Calculated properties

Crystal & Symmetry & Case & Theory & Remark & Result & experiment \\
\hline
orthorhombic strontium metaborate & Pbcn & - & r2SCAN+rVV10 & - & magnetic moment 0.00 μ_B/atom & - \\
rhombohedral Y2CuAl3 & R-3m & spin-orbit: if heavy & r²SCAN & - & r2SCAN logarithmically averaged phonon energy ħω_log, with the spin-orbit coupling correction if any 18.5 meV; clean-limit λL (r2SCAN, SOC-corrected where applicable) 50 nm; clean-limit coherence length (r2SCAN, with any SOC correction) 2813 nm; r2SCAN λ⟨ω²⟩ with spin-orbit correction where applied 177 meV² & - \\
trigonal La3BiTe2 (01-12) & P-3m1 & - & r²SCAN & - & surface energy per unit area 0.47 J m-2 & - \\
Ca2MgPd2 & Immm & - & PBEsol & - & formation enthalpy -0.63 eV atom⁻¹ & - \\
Mg3HgO4 & Pmn21 & - & HSE06 & - & calculated VBM–CBM gap 2.60 eV & - \\
rhombohedral Ba2HgO3 & R-3m & - & ensemble Monte Carlo (on r2SCAN's valleys corrected by HSE06) & still rising where the simulation ends & peak drift velocity vp of electrons at 600 K 0.349 10⁷ cm/s & - \\
rhombohedral Cs4ZnP2 & R-3m & - & AMSET without the carriers' screening of phonons (r2SCAN's bands fitted to HSE06's, with spin-orbit coupling) & - & μh (AMSET, 600 K) 1 cm²/Vs; AMSET power factor S²σ at optimal hole doping at 600 K 1.5 μW/(cm K²); AMSET-predicted Seebeck coefficient α at nh = 10¹⁹ cm⁻³ and T = 600 K 493 μV K⁻¹; dimensionless figure of merit at 600 K, optimized over hole concentration, for an assumed phonon thermal conductivity 0.09; μh (AMSET, 600 K, second-best axis) 1 cm²/Vs; Fröhlich scattering rate for holes in the pristine material at 600 K 820.6 per ps & - \\
monoclinic ordered Sc0.25Al0.75N & Cm & - & Boltzmann equation in r2SCAN & - & relative coherence contribution to the lattice thermal conductivity at 300 K (BTE, r2SCAN) 0.00 %; max-to-min anisotropy ratio of the phonon thermal conductivity at 300 K from r²SCAN BTE calculations 1.50; lowest principal lattice thermal conductivity at 300 K from the phonon Boltzmann equation with r2SCAN force constants 72.70 W m⁻¹ K⁻¹; average phonon linewidth-to-frequency ratio at 300 K from the Boltzmann transport equation with r2SCAN 0.30 %; average κL (r2SCAN, 300 K) 86.4 W m⁻¹ K⁻¹ & - \\
orthorhombic NaGe3P3 & Pmc2_1 & - & r²SCAN & - & magnetic moment 0.00 μ_B/atom & - \\
rhombohedral Ba3ZnO4 & R-3c & - & r2SCAN+rVV10 & - & BTE-calculated LTC along the a axis at 300 K using r2SCAN 2.25 W m⁻¹ K⁻¹; lattice thermal conductivity along the b axis at 300 K (BTE, r2SCAN) 2.25 W m⁻¹ K⁻¹; c-axis lattice thermal conductivity at 300 K from the Boltzmann transport equation with r2SCAN 2.21 W m⁻¹ K⁻¹; mean free path above which phonons carry half of the heat at 300 K (Boltzmann transport, r²SCAN) 15.8 nm; r2SCAN-BTE orientationally averaged lattice thermal conductivity at 300 K in the isotopically pure limit 2.24 W m⁻¹ K⁻¹; relative weight of four-phonon processes in the scattering of heat-conducting phonons at 300 K (r2SCAN Boltzmann transport) 8.0 % & - \\
orthorhombic Mn2Ni5Ge & Pbam & - & r²SCAN & - & modulus of rigidity 80 GPa; Young modulus 208 GPa & - \\
tetragonal ZnIn2GeN4 & I-42m & - & Boltzmann equation in r2SCAN & - & mean κ_lat at T = 300 K obtained by solving the phonon Boltzmann equation with r2SCAN force constants 38.95 W m⁻¹ K⁻¹; lowest principal lattice thermal conductivity at 300 K from the phonon Boltzmann equation with r2SCAN force constants 38.94 W m⁻¹ K⁻¹; max-to-min anisotropy ratio of the phonon thermal conductivity at 300 K from r²SCAN BTE calculations 1.00; average phonon linewidth-to-frequency ratio at 300 K from the Boltzmann transport equation with r2SCAN 0.76 %; relative coherence contribution to the lattice thermal conductivity at 300 K (BTE, r2SCAN) 0.37 % & - \\
Zr3TaC3N & R3m & - & r²SCAN & - & crystal density 8.53 g/cm^3; decomposition energy ΔEd (compound minus competing phases) 9 meV atom⁻¹; cohesive energy Ec 7.79 eV atom⁻¹; Fermi-level density of states 0.23 per eV per atom & - \\
monoclinic Hf4CuSi4 (114) & C2/m & - & r²SCAN & - & surface energy per unit area 1.79 J m-2 & - \\
antiperovskite Ca3BiN & Pm-3m & temperature: 600, bands: hse06, carriers: electrons, doping: 19 & strained cells' stresses (r2SCAN) & - & AMSET input longitudinal modulus 128 GPa & - \\
monoclinic Al4GeO8 & C2/m & - & r²SCAN & - & largest principal value of the r2SCAN BTE lattice thermal conductivity tensor at 300 K 41.28 W m⁻¹ K⁻¹; r2SCAN gain in phonon thermal conductivity at 300 K with all elements monoisotopic 1.51 % & - \\
Mn4Fe2Ga3 & I4/mmm & - & r²SCAN & - & cell volume per atom 13.6 A^3/atom & - \\
tetragonal Ta5Se2 & I4/mmm & - & r²SCAN & - & hyperbolic window width ΔE 0.00 eV; C* 10; L* value 76; CIE a* -1; CIELAB yellow-blue coordinate b* 10; lowest plasma energy Ep over electric-field directions 2.20 eV & - \\
cubic Co4SnSb12 (211) & Im-3 & treated as non-magnetic & r²SCAN & - & surface energy per unit area 0.78 J m-2 & - \\
orthorhombic AlSiCN & Pmn2_1 & temperature: 900, bands: hse06, carriers: holes, doping: 19 & r2SCAN's bands fitted to HSE06's (with spin-orbit coupling) & - & bandgap of the input band structure (HSE06 with SOC) 4.03 eV & - \\
trigonal TiTeSe & P3m1 & - & r2SCAN+D4 & - & formation enthalpy -1.08 eV atom⁻¹ & - \\
rhombohedral ordered Mg0.5Zn0.5TiO3 & R3 & - & HSE06 & - & cell volume per atom 10.2 A^3/atom & - \\
TlAc3O6 & Cmc21 & (110) surface & r²SCAN & - & surface energy per unit area 0.77 J m-2 & - \\
monoclinic YSc3O6 & P2_1/m & - & Boltzmann equation in the hybrid HSE06 & - & wave-like tunneling fraction of κL at 300 K from the Boltzmann transport equation with HSE06 11.00 %; lattice thermal conductivity anisotropy ratio κ_max/κ_min at 300 K (BTE, HSE06) 1.92; smallest principal value of the HSE06 BTE lattice thermal conductivity tensor at 300 K 4.56 W m⁻¹ K⁻¹; average phonon linewidth-to-frequency ratio at 300 K from the Boltzmann transport equation with HSE06 1.90 %; directionally averaged HSE06 κL at 300 K 6.34 W m⁻¹ K⁻¹ & - \\
orthorhombic lutetium tungstate & - & - & MPB, on r2SCAN with the gap of HSE06 & - & shortest anomalous-dispersion wavelength λ_min of a waveguide 737 nm & - \\
Sc2Rh3Ge5 & Cmc21 & (021) surface & r²SCAN & - & surface energy per unit area 1.36 J m-2 & - \\
SnGe3 & P-4m2 & - & r2SCAN+rVV10 & only rough, in a semimetal & intermediate-to-maximum principal plasma frequency ratio 1 & - \\
triclinic Sr14Nb6O29 (100) & P1 & - & r2SCAN+rVV10 & - & surface energy per unit area 1.09 J m-2 & - \\
defect chalcopyrite CdAl2Te4 & I-4 & - & HSEsol & without LO-TO splitting & highest optical phonon frequency at Γ 336 cm⁻¹ & - \\
LuCu4In & P63mc & - & r²SCAN & - & transport spin polarization (negative if minority spins dominate) 0.00 %; minimum plasma frequency over all directions 2.07 eV; ħω_p (largest principal component) 2.84 eV; ρλ product 49.4 10⁻¹⁶ Ω m²; ρλ along the best axis 36.2 10⁻¹⁶ Ω m²; highest ρλ among the transport axes 60.4 10⁻¹⁶ Ω m² & - \\
β-NaFeO2-type magnesium silicon nitride & - & - & Slack's formula on r2SCAN's elastic constants & - & κL (Slack, 300 K) 24.81 W m⁻¹ K⁻¹ & thermal conductivity = 23 W/(m K) (ceramic, 300 K) \\
Ba3Pt2Zn2As4 & P-3m1 & - & r²SCAN & - & calculated VBM–CBM gap 0.00 eV & - \\